Calculated properties

compound, theory, remark, result
"single Sn atom on free-standing monolayer 1H-WS2 with a V_WS3 vacancy complex (one W and three neighbouring S, cut from the upper face)", RPBE on r²SCAN+rVV10 geometries, not checked against measurements; leaving the opening costs more, "penetration barrier from above, relative to the landing site 0.84 eV; penetration barrier from below, relative to the landing site 1.01 eV"
one gallium atom on an unsupported 1T-phase TiS2 monolayer with one sulfur vacancy on the upper side, rev-vdW-DF2 on r²SCAN+rVV10 geometries, not checked against measurements, "penetration barrier from above, relative to the landing site 2.35 eV; penetration barrier from below, relative to the landing site 2.35 eV"
isolated Pt atom on free-standing monolayer 1H-MoS2 with one Nb-for-Mo substitution, rev-vdW-DF2 on r²SCAN+rVV10 geometries, not checked against measurements, through-plane migration barrier across the sheet from the landing site 3.96 eV
one Au atom on free-standing monolayer 1H-MoS2 with two neighbouring empty S columns, HSE06+rVV10 on r²SCAN+rVV10 geometries, not checked against measurements; leaving the opening costs more, through-plane migration barrier across the sheet from the landing site 2.06 eV
"Fe single atom on pristine 1T-phase PtSe2 monolayer, free-standing", r²SCAN+rVV10, not checked against measurements; may not be converged; a trap on the path costs more to leave, through-plane migration barrier across the sheet from the landing site 0.12 eV
"one Sr atom on substrate-free monolayer 1H-MoS2 with a Mo-centred vacancy complex that includes all six S neighbours, three from each face", HSE06+rVV10 on r²SCAN+rVV10 geometries, not checked against measurements; the empty opening is metastable; leaving the opening costs more, through-plane migration barrier across the sheet from the landing site 1.09 eV
single Fe atom on freestanding 1T-SnS2 monolayer with two S vacancies at nearest sites on opposite faces, r²SCAN+rVV10, not checked against measurements; assumes that the spin changes freely, through-plane migration barrier across the sheet from the landing site 1.53 eV
"Pd adatom on freestanding pristine h-BN monolayer, biaxially stretched by 4%", rev-vdW-DF2 on r²SCAN+rVV10 geometries, not checked against measurements, through-plane migration barrier across the sheet from the landing site 6.01 eV
one N atom on free-standing monolayer h-BN with a single B vacancy, r²SCAN+rVV10, "r2SCAN+rVV10 missed the one such barrier measured; only between two bound sites, not for getting free; leaving the opening costs more; changing places with one of the sheet's atoms may be far easier", through-sheet diffusion barrier measured from the landing position 0.73 eV
one Mn atom on suspended single-layer 1H-MoTe2 with one O substituting for Te on the upper side, RPBE on r²SCAN+rVV10 geometries, not checked against measurements; assumes that the spin changes freely, "penetration barrier from above, relative to the landing site 1.04 eV; penetration barrier from below, relative to the landing site 0.37 eV; barrier to cross the sheet from its most stable binding site 1.47 eV"
one tin atom on an unsupported 1T-phase ZrS2 monolayer with one sulfur vacancy on the upper side, r²SCAN+rVV10, not checked against measurements; assumes that the spin changes freely, "penetration barrier from above, relative to the landing site 3.48 eV; penetration barrier from below, relative to the landing site 2.56 eV"
one Cl atom on free-standing graphene with a six-atom hole (one ring) whose 6 rim atoms are replaced by N, RPBE-D3(0) on r²SCAN+rVV10 geometries, "r2SCAN+rVV10 missed the one such barrier measured; partly strain, at r2SCAN+rVV10's lattice constant", through-sheet diffusion barrier measured from the landing position 0.70 eV; transition-state energy E_TS for penetration (isolated-atom reference) 0.14 eV; energy relative to ½ Cl2 (at the transition state for passing through) 1.44 eV
single Cr atom on freestanding 1T-HfS2 monolayer with two S vacancies at nearest sites on opposite faces, r²SCAN+rVV10, not checked against measurements, through-plane migration barrier across the sheet from the landing site 1.69 eV
"Re single atom on pristine 1T-phase TiS2 monolayer, free-standing", r²SCAN+rVV10, not checked against measurements; a trap on the path costs more to leave, through-plane migration barrier across the sheet from the landing site 0.87 eV
one Cs atom on free-standing monolayer graphene with a pore from four removed atoms (one C and its three nearest neighbours) edged by 6 atoms each bearing one H, HSE06+rVV10 on r²SCAN+rVV10 geometries, not checked against measurements, through-plane migration barrier across the sheet from the landing site 3.24 eV
single Ir adatom on a free-standing pristine 1H-WSe2 monolayer, HSE06+rVV10 on r²SCAN+rVV10 geometries, not checked against measurements; a trap on the path costs more to leave, through-plane migration barrier across the sheet from the landing site 1.37 eV